Computed values

When MnFeO3 (R3c) (at 3 GPa) is calculated with PBEsol, the average volume per atom is 9.3 A^3/atom. We ran PBE on HfTiZr2O8 (P-42m) (+1.5% uniaxial strain along [001]) and found that its average volume per atom is 11.1 A^3/atom. When BC2N (Pmm2) (-2.25% biaxial strain in the (100) plane) is calculated with SevenNet-0+D3(BJ) (machine-learned potential), the average volume per atom is 5.6 A^3/atom. When NiTi2S2Se2 (C2/m) is calculated with PBEsol, the average volume per atom is 16.2 A^3/atom.